First-principles data

AlHBr(ads) → AlH(ads) + Br(ads) on the W(110) surface; rev-vdW-DF2 (remark: this method puts whole depositions too far uphill); ΔE of reaction with adsorbates at infinite separation -0.17 eV
non-crystalline TiO₂ with 4.1 surface OH groups per square nanometer, reaction Ru(tmm)(CO)3 → Ru(tmm)(CO)2* + CO (Ru(tmm)(CO)3 = tricarbonyl(trimethylenemethane)ruthenium) at a full inhibitor layer of aniline (bound by aniline + OH* → C6H6N* + H2O; 2.7 per nm²), less one molecule per cell,, 1.46 nm² cell, gas at 10 Pa; transition-state theory on HSE06-D3(BJ)//r2SCAN+rVV10 (remark: not checked against measurements; an unconfirmed saddle; one patch of a glass that a learned potential made; with estimated vibrations); log10 of the rate constant from the adsorbed state in s⁻¹ at 250 °C -2.3
Cl in place of one Co atom 1.9 Å below the Co/Si-terminated CoSi2(110) surface; rev-vdW-DF2 (remark: this method missed its lab check on pure metals; metastable, as the impurity lies over 1 eV lower away from the site); substitution energy with Cl referenced to HCl(g) − ½ H₂(g) and Co to ferromagnetic bulk Co 3.49 eV; segregation energy ΔE_seg referenced to a like site 3.8 Å beneath the surface (negative values favour this site) -0.21 eV
gas-phase reaction SiH3Br → SiH2 + HBr; r2SCAN-D4//PBE0-D3(BJ); ΔH(298 K) of reaction 330.0 kJ/mol
single Ru atom on freestanding 1H-TaS₂ monolayer with an S divacancy formed by removing the top and bottom S atoms of one column; rev-vdW-DF2 (remark: not checked against measurements); permeation barrier across the sheet, referenced to the landing site 2.09 eV
gas-phase reaction MgMe2 + H2O → MgMe(OH) + CH4; ωB97M-V//PBE0-D3(BJ) (remark: not checked against measurements; the reactants first form a complex; the barrier from the reactants' complex may be much higher); apparent enthalpy barrier of the single step at 298 K, relative to infinitely separated reactants -31.1 kJ/mol; apparent Gibbs free energy barrier of the single step at 298 K and 1 bar, relative to infinitely separated reactants 6 kJ/mol; apparent Gibbs free energy barrier of the single step at 500 K and 1 bar, relative to infinitely separated reactants 31 kJ/mol; apparent Gibbs free energy barrier of the single step at 700 K and 1 bar, relative to infinitely separated reactants 56 kJ/mol
c-indium sesquioxide, pair made of an In vacancy and a substitutional Ga impurity at the In site, charge 0, spin 1/2, on the In site with 6 O at a mean 2.19 Å and the In site with 6 O at a mean 2.19 Å, about C1 symmetry, nucleus: Ga with 5 O at 1.88 to 2.12 Å, part of the defect, 3.3 Å from the atom with the most spin; HSE; nuclear quadrupole coupling constant (NQCC) of gallium-69 -15.0 MHz; quadrupolar asymmetry parameter η_Q 0.26; Voronoi spin population of the atom 0.000 electrons
C occupying a single Si vacancy 0.6 Å below the δ-Ni₂Si(100) surface with Ni termination, axes b < a < c; rev-vdW-DF2 (remark: this method missed its lab check on pure metals; the clean slab may be magnetic); E_sub (C from CH₄(g) − 2 H₂(g), Si to Si(s)) 3.59 eV
Co substituting for S in free-standing monolayer 2H-MoS₂; HSE (remark: may be a broken-symmetry spin state; such sites, shapes and spins missed their lab check); spin magnetic moment per supercell, charge state 0 1 μ_B
α-quartz silicon(IV) oxide (#154), substitutional Br impurity at the O site, net spin 0 μB at charge +1 and 1 μB at charge 0; DD-r2SCAN + one-dimensional multiphonon theory with HSE06 coupling (remark: one vibration describes it poorly; from an extrapolated curve; other routes probably dominate; near or past the s-wave limit, so it only shows fast capture; such values missed their lab check badly, and real capture can be far faster); σ_n (direct multiphonon, 300 K, q = +1) 2.3e-13 cm²
an isolated pair of neutral N and Ni atoms, lowest electronic state found, relative to the separate atoms; scalar-relativistic CCSD(T) (remark: not checked against measurements); interatomic potential at 0.125 Å 9502.8 eV; interatomic potential at 0.15 Å 6876.8 eV; interatomic potential at 0.2 Å 3896.7 eV; interatomic potential at 0.25 Å 2400.8 eV; interatomic potential at 0.3 Å 1587.1 eV; interatomic potential at 0.35 Å 1105.2 eV
S on the Ni site at the Σ3 (112)[11̄0] symmetric tilt grain boundary of CsCl-type NiAl, 1.24 solute atoms per nm²; r2SCAN + Landauer transport (remark: this method missed its lab check on pure metals' clean boundaries; may not be converged); impurity-induced excess boundary resistance (resistance × area) 0.248 fΩ m²; specific resistance 0.539 fΩ m²; ⟨R⟩, average electron reflection probability 36.1 %; areal Landauer conductance 0.6695 ×10¹⁵ S/m²
Si₃H₈_ads → SiH₃SiHSiH₃_ads + H_ads on silicon-terminated TiSi₂(111) with the C54 structure; rev-vdW-DF2 (remark: this method missed its lab check; it probably has a faster way to split); E_TS − E_IS, with the adsorbed reactant as initial state 0.07 eV; E_a,app (from the gas-phase reactant) -0.74 eV
gas-phase reaction GaH2(SMe) → GaH2 + SMe; CCSD(T)//PBE0-D3(BJ) (remark: not checked against measurements); BDE_298 349.6 kJ/mol
O vacancy holding one H in amorphous In-Ga oxide (In:Ga = 1:5), 24 sampled sites that can trap electrons, Fermi level at the conduction band minimum; r²SCAN (remark: a learned potential made the glass; not checked against measurements); proportion of sites with a stable charge of +1 96 %; proportion of sites with a stable charge of -1 4 %
PdSi (Pnma), interstitial C; GGA-PBEsol (remark: not checked against measurements); defect formation energy relative to the lowest-energy C site at the Pd-rich limit where a native defect becomes spontaneous 0.00 eV; defect formation energy relative to the lowest-energy C site at the Si-rich limit where a native defect becomes spontaneous 1.58 eV; defect formation energy relative to the lowest-energy C site, with chemical potentials halfway between their extremes 0.78 eV
gaseous SI, name: sulfur monoiodide; PBE0-D3(BJ)//ωB97X-D3(BJ) (remark: not checked against measurements); vertical IE 9.01 eV; vertical electron affinity 2.34 eV; AEA 2.43 eV; vertical detachment energy of the anion 2.47 eV
beta-gallia, substitutional Pb impurity at the Ga site, in its lowest form at each charge; DD-r2SCAN (remark: not checked against measurements); ΔV_rel (q = +1, E_F = E_V) 10.3 Å^3; relaxation volume at charge +1, Fermi level at the bottom of the conduction band 17.5 Å^3; sensitivity of the defect formation energy to biaxial tensile strain in the (001) plane, charge state +1, electron chemical potential at the VBM -177 meV/%; strain coefficient of the formation energy for uniaxial stress along [100], tension positive, charge state q = +1, E_F = VBM -31 meV/%
a single Cu adatom at a close-packed step of Cu(100); transition-state theory on RPBE with r2SCAN+rVV10's prefactor (remark: the same calculation in r2SCAN+rVV10 missed its lab check on barriers); hopping rate per path along the step edge, at its foot, at 25 °C 2e+07 s⁻¹; hopping rate per path along the step edge, at its foot, at 100 °C 2.3e+08 s⁻¹; hopping rate per path along the step edge, at its foot, at 250 °C 3.8e+09 s⁻¹; hopping rate per path along the step edge, at its foot, at 400 °C 1.8e+10 s⁻¹
thermal ALD of IrAl on Al/Ir-terminated IrAl(110) from Ir(acac)(CO)2, then Al(N(CH3)2)3, then H2, doses: 10 Pa for 2 s then 100 Pa for 10 s then 100 Pa for 10 s, with 5 s purges, acac: acetylacetonate; a mean-field microkinetic model on optB88-vdW//rev-vdW-DF2 (worse than guessing on published processes) (remark: this model missed its lab check; growth from the precursor alone may be false; the model has no sink for the precursor's carbon, so any that stays limits growth; self-limited growth, off the film's composition, with solid Al2O3 favoured; not yet steady); net growth per cycle (GPC) of Al at 200 °C 0.11 atoms/nm²; net growth per cycle (GPC) of Ir at 200 °C 0.34 atoms/nm²
SrHfO₃ perovskite containing 1 hafnium vacancy and 2 oxygen vacancies per 8 formula units, lowest arrangement found, stress-free, space group P1, pseudocubic axes a ≤ b ≤ c, single domain at 0 K and fixed strain; DFT-LDA (remark: the same calculation in r2SCAN+rVV10 missed its lab check); average static permittivity ⟨ε_s⟩ 22.6; static dielectric tensor component ε_aa 21.6; static permittivity in the b direction 25.0; static ε_r along c 21.1
gas-phase ion-pair formation e⁻ + AlH2(nBu) → AlH2⁻ + nBu⁺ (rearranged) + e⁻; B2GP-PLYP-D3(BJ)//ωB97X-D3(BJ) (remark: not checked against measurements); E_th (thermochemical, 0 K) 9.37 eV
elementary step CHCHCCH* + O* → CHCHCC* + OH* on Ru(101̄5); rev-vdW-DF2 (remark: not checked against measurements); ΔE of reaction with adsorbates at infinite separation 0.14 eV
non-crystalline In–Ga–Zn oxide with [In]:[Ga]:[Zn] = 3:1:1, O atom (bonded to 3 In and 1 Zn; 3.48 Å from the defect) at an O vacancy (charge +2; the missing O was bonded to 2 In and 2 Zn; nearest metals In at 2.2 Å, In at 2.3 Å, Zn at 2.4 Å, Zn at 2.8 Å and Zn at 3.0 Å); HSE06 on r2SCAN geometries (remark: such values missed their lab check; a learned potential made the glass; the sign means little, as η is near 1); ¹⁷O quadrupole coupling constant (C_Q) 1.48 MHz